Simulation summary

| formula | system | method | remark | result |
|---|---|---|---|---|
| WS₂ multilayer of 6 layers stacked AbA CaC AbA BcB CaC AbA | stacking sequence read from the bottom up, capital letters denote anions | rev-vdW-DF2 | not checked against measurements | out-of-plane distance between the interfacial atomic planes of layers 1 and 2 from the bottom 3.052 Å; out-of-plane distance between the interfacial atomic planes of layers 2 and 3 from the bottom 3.051 Å; out-of-plane distance between the interfacial atomic planes of layers 3 and 4 from the bottom 3.050 Å; out-of-plane distance between the interfacial atomic planes of layers 4 and 5 from the bottom 3.050 Å; out-of-plane distance between the interfacial atomic planes of layers 5 and 6 from the bottom 3.051 Å |
| a 5-layer stack of H-MoTe2 in AbA BcB AbA BcB CaC stacking | sites lettered from the bottom, anions in capitals | LDA | not checked against measurements | out-of-plane distance between the interfacial atomic planes of layers 1 and 2 from the bottom 3.330 Å; out-of-plane distance between the interfacial atomic planes of layers 2 and 3 from the bottom 3.342 Å; out-of-plane distance between the interfacial atomic planes of layers 3 and 4 from the bottom 3.343 Å; out-of-plane distance between the interfacial atomic planes of layers 4 and 5 from the bottom 3.331 Å |
| a 4-layer stack of GaS in AbbA BccB CbbC BccB stacking | sites lettered from the bottom, anions in capitals | optB86b-vdW | not checked against measurements | out-of-plane distance between the interfacial atomic planes of layers 1 and 2 from the bottom 3.123 Å; out-of-plane distance between the interfacial atomic planes of layers 2 and 3 from the bottom 3.154 Å; out-of-plane distance between the interfacial atomic planes of layers 3 and 4 from the bottom 3.161 Å |
| 5-layer stack of InSe in AbbA BccB AbbA BccB CaaC stacking | stacking sequence read from the bottom up, capital letters denote anions | r2SCAN+rVV10 | - | out-of-plane distance between the interfacial atomic planes of layers 1 and 2 from the bottom 3.119 Å; out-of-plane distance between the interfacial atomic planes of layers 2 and 3 from the bottom 3.115 Å; out-of-plane distance between the interfacial atomic planes of layers 3 and 4 from the bottom 3.114 Å; out-of-plane distance between the interfacial atomic planes of layers 4 and 5 from the bottom 3.118 Å |
| a 6-layer stack of WSe2 in AbA CaC BcB CaC AbA BcB stacking | sites lettered from the bottom, anions in capitals | LDA | not checked against measurements | out-of-plane distance between the interfacial atomic planes of layers 1 and 2 from the bottom 3.077 Å; out-of-plane distance between the interfacial atomic planes of layers 2 and 3 from the bottom 3.086 Å; out-of-plane distance between the interfacial atomic planes of layers 3 and 4 from the bottom 3.088 Å; out-of-plane distance between the interfacial atomic planes of layers 4 and 5 from the bottom 3.085 Å; out-of-plane distance between the interfacial atomic planes of layers 5 and 6 from the bottom 3.077 Å |